DFT results

NiCu5(010) surface (Amm2, No. 38), thickness t = 6.3 Å | HSE06 | work function 4.27 eV
LaAg2Zn, (11-20)-cut slab, ≈11-Å-thick layer with the outermost Ag substituted by Au, indices in the ordered crystal's lattice basis | r2SCAN | work function 3.56 eV
Ti2NAs(11-20) surface (R3m, No. 160), thickness t = 6.3 Å | PBEsol | work function 4.00 eV
Hf2PdGe2(100) surface (P4/mbm, No. 127), thickness t = 6.5 Å | r2SCAN | work function 3.68 eV
MgZrSb, (100)-cut slab, ≈11-Å-thick layer with the outermost Mg substituted by Cd, indices in the ordered crystal's lattice basis | HSE06 | work function 4.12 eV
Mg3Sc4Rh(110) surface (P4/mmm, No. 123), thickness t = 6.9 Å | r²SCAN+D3(BJ)-ATM | work function 3.49 eV
WRhPtNi(100) surface (I-4m2, No. 119), thickness t = 3.8 Å | rev-vdW-DF2 | work function 5.41 eV
Mg2PdSn2, (101)-cut slab, ≈9-Å-thick layer with the outermost Mg substituted by In, indices in the ordered crystal's lattice basis | HSE06 | work function 4.22 eV
Fe2CoPt2Ni(110) surface (P4mm, No. 99), thickness t = 3.7 Å | HSE06 (remark: doubtful) | work function 4.63 eV
Hf5Ru4In(110) surface (P4/mmm, No. 123), thickness t = 9.0 Å | r2SCAN | work function 4.35 eV
FeIr4Zn, (110) film, about 8 Å thick, with Os for the outermost Fe | PBEsol | work function 5.42 eV
NbSn2S6 (P-31m, No. 162), 2D slab, 1-layer | r2SCAN (remark: doubtful: the cells may differ in a second way, such as a distortion that only some of them made, so their differences needn't come from the stated change) | work function 6.11 eV
LaPtGa3 (I4mm), (100) surface, 8.7 Å film | r²SCAN+SOC | work function 4.00 eV
HfFeIrGa(110) surface (F-43m, No. 216), thickness t = 8.7 Å | MS0 (remark: doubtful) | work function 4.40 eV
Co2PdNi(11-20) surface (P-6m2, No. 187), thickness t = 7.7 Å | rMS-RPBEl | work function 4.17 eV
YRuO4(001) surface (P21/c, No. 14), thickness t = 3.6 Å | r2SCAN | work function 4.86 eV
mu-Nb7Fe6(10-11) surface, thickness t = 8.4 Å | r2SCAN | work function 4.01 eV
Hf2As(10-10) surface (P-62m, No. 189), thickness t = 12.5 Å | HSE06 | work function 3.95 eV
Sc5Ag4In(110) surface (P4/mmm, No. 123), thickness t = 7.2 Å | HSEsol | work function 3.69 eV
MgSnBi2(110) surface (I-42d, No. 122), thickness t = 14.2 Å | r²SCAN+SOC | work function 4.19 eV
CoNi4Al5(110) surface (C2/m, No. 12), thickness t = 7.6 Å | r²SCAN+rVV10 | work function 4.63 eV
CuGe(10-10) surface (P63/mmc, No. 194), thickness t = 13.1 Å | HSE06 | work function 4.53 eV
Au3Cu(100) surface (I4/mmm, No. 139), thickness t = 9.9 Å | HSE12s | work function 4.78 eV
Ru3Co2Ni2(010) surface (Cm, No. 8), thickness t = 3.9 Å | HSE06 (remark: doubtful: the run may have ended in a false, metastable or unconverged electronic or spin state) | work function 3.96 eV
LiScIrSb(110) surface (F-43m, No. 216), thickness t = 4.5 Å | r2SCAN | work function 2.53 eV
RbKPtTe2(100) surface (Imm2, No. 44), thickness t = 8.0 Å | PBEsol (remark: doubtful) | work function 3.48 eV
TiTaNi2Si2(010) surface (Amm2, No. 38), thickness t = 7.9 Å | HSE06 | work function 4.38 eV
LaSb2(010) surface (P21/c, No. 14), thickness t = 7.3 Å | HISS | work function 3.67 eV
MgLaPdSi2(100) surface (I-4m2, No. 119), thickness t = 10.4 Å | r2SCAN | work function 3.76 eV
CoGa2(001) surface (Cmcm, No. 63), thickness t = 6.9 Å | HISS | work function 4.43 eV
La2Sc4Ge3O2 (I4/mmm), (101) surface, 12.6 Å film | HSE06 | work function 2.64 eV
FeSb2(001) surface (Pnnm, No. 58), thickness t = 4.7 Å | PBEsol | work function 4.22 eV